DFT results

Calculations on hydrogen interstitial defect in amorphous In-Al-Zn oxide of metal composition In:Al:Zn = 3:1:2 (mean over sites) with DFT (r2SCAN) (remark: a learned potential made the glass; not checked against measurements; the RPA puts such levels lower in energy) yield an E_CBM − ε(+1/-1) (hydride only for q = -1) of -1.04 eV. With hybrid DFT (HSE06), we obtain for oxygen vacancy in amorphous indium–gallium–zinc oxide (In:Ga:Zn atomic ratio 3:2:1) (mean over 4 sites with 2 In + 2 Ga around the O site) (remark: a learned potential made the glass; not checked against measurements; the RPA puts such levels lower in energy; some of its traps are shallow in r2SCAN, and may ionise in a larger cell; at some sites another trap is over 1 eV lower) a (2+/0) charge transition level below the CBM of -0.34 eV. Calculations on oxygen interstitial defect in amorphous In-Ga-Zn oxide of metal composition In:Ga:Zn = 3:1:1 (at a site where it rests at charge 0 as a peroxide ion, with O bonded to In at 2.23 Å, In at 2.26 Å, and O bonded to In at 2.08 Å, Ga at 2.14 Å) with DFT (r2SCAN) (remark: a learned potential made the glass; not checked against measurements, and a related check on crystals missed; the RPA puts such levels lower in energy; one site in one model; includes a lasting rearrangement of the glass) yield a (0/2−) charge transition level below the CBM of 0.35 eV. With hybrid DFT (HSE06), we obtain for an O vacancy holding one H in amorphous In-Si oxide (In:Si = 14:1) (mean over 5 sites with 4 In around the site) (remark: a learned potential made the glass; not checked against measurements; the RPA puts such levels lower in energy; some of its traps are shallow in r2SCAN, and may ionise in a larger cell; leaves out sites that trap nothing; at some sites another trap is over 1 eV lower) a (+/−) charge transition level below the CBM of -1.18 eV. With DFT (r2SCAN), we obtain for a substitutional nitrogen impurity (N_O) in amorphous In-Ga-Zn-O of composition In:Ga:Zn = 5:1:6 (at an O site originally bonded to Ga at 1.82 Å, Zn at 1.85 Å, In at 2.06 Å) (remark: a learned potential made the glass; not checked against measurements, and a related check on crystals missed; the RPA puts such levels lower in energy; one site in one model) a (+/−) charge transition level below the CBM of 0.21 eV. Calculations on O_i defect in amorphous In-Ga oxide, cation ratio In:Ga = 3:1 (at a site where it rests at charge 0 as a peroxide ion, with O bonded to Ga at 2.07 Å, In at 2.25 Å, In at 2.61 Å, and O bonded to In at 2.05 Å, In at 2.19 Å) with hybrid DFT (HSE06) (remark: a learned potential made the glass; not checked against measurements, and a related check on crystals missed; a single hole may be bound too weakly; one site in one model; includes a lasting rearrangement of the glass; a lower form of another sort isn't counted) yield a (−/2−) charge transition level below the CBM of 0.82 eV and a (−/2−) charge transition level above the VBM of 1.44 eV. With DFT (r2SCAN), we obtain for oxygen interstitial defect in amorphous In-Ga-Zn oxide of metal composition In:Ga:Zn = 2:1:3 (at a site where it rests at charge 0 as a peroxide ion, with O bonded to Zn at 1.95 Å, Zn at 2.13 Å, In at 2.24 Å, and O bonded to Zn at 2.02 Å, Ga at 2.16 Å, Zn at 2.47 Å) (remark: a learned potential made the glass; not checked against measurements, and a related check on crystals missed; a single hole may be bound too weakly; one site in one model; a lower form of another sort isn't counted) a (0/−) charge transition level below the CBM of 0.26 eV, a (−/2−) charge transition level below the CBM of 1.06 eV, a (0/−) charge transition level above the VBM of 0.85 eV and a (−/2−) charge transition level above the VBM of 0.04 eV. With DFT (r2SCAN), we obtain for interstitial H in amorphous In-Sn oxide (In:Sn = 5:1) (155-atom sample no. 4) (remark: a learned potential made the glass; not checked against measurements; the RPA puts such levels lower in energy) an E_CBM − ε(+1/-1) for the lowest-energy site at each q (hydride only at q = -1) of -1.40 eV. Calculations on self-trapped holes (a peroxide at charge +2) in amorphous In-Ga-Zn oxide (In:Ga:Zn = 2:3:1) (on atoms within a few Å of an O site at the top of the valence band, originally bonded to Ga at 1.90 Å, Zn at 1.96 Å, In at 2.09 Å) with DFT (r2SCAN) (remark: a learned potential made the glass; not checked against measurements, and a related check on crystals missed; one site in one model) yield a (2+/0) charge transition level below the CBM of 1.36 eV and a (2+/0) charge transition level above the VBM of 0.33 eV. Calculations on H_i defect in amorphous In-Si oxide, cation ratio In:Si = 5:1 (mean over samples) with DFT (r2SCAN) (remark: a learned potential made the glass; not checked against measurements; the RPA puts such levels lower in energy; some of its traps are shallow in r2SCAN, and may ionise in a larger cell) yield a (+1/-1) charge transition level below the conduction band minimum, between the most stable site of each charge state of -0.72 eV. Calculations on oxygen interstitial defect in amorphous In-Ga-Zn oxide of metal composition In:Ga:Zn = 10:1:1 (at a site where it rests at charge 0 as a peroxide ion, with O bonded to In at 2.17 Å, In at 2.21 Å, and O bonded to In at 2.16 Å, In at 2.24 Å) with HISS (remark: a learned potential made the glass; not checked against measurements, and a related check on crystals missed; a single hole may be bound too weakly; one site in one model) yield a (−/2−) charge transition level below the CBM of 1.29 eV and a (−/2−) charge transition level above the VBM of 1.66 eV. Calculations on V_O in low-density a-InGaZnO4 (4.75 g/cm³) (mean over sites) with HSE06 (relaxed in HSE06) (remark: a learned potential made the glass; not checked against measurements; the RPA puts such levels lower in energy) yield a (2+/0) charge transition level below the CBM of 0.42 eV. Calculations on interstitial H in amorphous Sn-Zn oxide (Sn:Zn = 1:1) (155-atom sample no. 6) with DD-PBE0 (remark: a learned potential made the glass; not checked against measurements) yield an E_CBM − ε(+1/-1) for the lowest-energy site at each q (hydride only at q = -1) of -0.75 eV and a (+1/-1) charge transition level below the conduction band minimum, between the most stable site of each charge state of -0.64 eV. Calculations on Pd on Mo's site in free-standing monolayer 2H-MoTe2 with r2SCAN+rVV10 (remark: such values missed their lab check) yield a (−/2−) charge transition level below the CBM of -0.32 eV. With HISS, we obtain for O_i defect in amorphous Ga-Zn oxide, cation ratio Ga:Zn = 1:2 (at a site where it rests at charge 0 as a peroxide ion, with O bonded to Zn at 1.97 Å, Ga at 2.21 Å, Zn at 2.24 Å, and O bonded to Zn at 1.93 Å, Zn at 2.00 Å) (remark: a learned potential made the glass; not checked against measurements, and a related check on crystals missed; a single hole may be bound too weakly; one site in one model; includes a lasting rearrangement of the glass; a lower form of another sort isn't counted) a (−/2−) charge transition level below the CBM of 2.60 eV and a (−/2−) charge transition level above the VBM of 1.09 eV. With HISS, we obtain for interstitial O in amorphous In-Ga-Zn oxide (In:Ga:Zn = 2:1:2) (at a site where it rests at charge 0 as a peroxide ion, with O bonded to Ga at 2.12 Å, In at 2.23 Å, and O bonded to Ga at 1.94 Å, Zn at 1.97 Å) (remark: a learned potential made the glass; not checked against measurements, and a related check on crystals missed; one site in one model) a (0/2−) charge transition level below the CBM of 1.37 eV and a (0/2−) charge transition level above the VBM of 1.94 eV.